Computed values

compound  space group  system  theory  work function [eV]
Al$_{4}$PtSi (10-10)  R-3m  3.7 Å thick layer  N12  4.31
Ba$_{2}$Bi$_{2}$Sn (001)  Immm  15.3 Å thick layer  HSE06  1.29
S$_{3}$TiV (010)  P2$_{1}$/m  9.7 Å thick layer  BEEF-vdW  5.24
CN$_{3}$Nb$_{3}$Ti (11-20)  R3m  6.2 Å thick layer  r2SCAN  3.51
CHf$_{2}$Pb (11-20)  P6$_{3}$/mmc  6.7 Å thick layer  PBEsol  3.57
TiMo2Ga2  P4/mbm  (100) surface, 13.3 Å film  r2SCAN  4.28
NbPd$_{3}$Zn$_{2}$ (110)  P4/mmm  6.0 Å thick layer  r2SCAN+rVV10  4.54
Al$_{3}$Ga$_{2}$O$_{8}$ (100)  C2/m  13.5 Å thick layer  HSEsol  7.73
LiPbYb  -  (11-20)-oriented slab, ca. 10 Å thick, outermost lithium exchanged for silver  PBEsol  3.89
Fe$_{4}$GaZn (110)  C2/m  14.0 Å thick layer  HSE06  3.71
Al$_{4}$Au$_{3}$Ca$_{2}$Si$_{2}$ (110)  Cmmm  12.2 Å thick layer  PBEsol  4.07
Ba$_{2}$Cu$_{4}$Zn$_{5}$ (100)  C2/m  15.3 Å thick layer  r2SCAN  2.42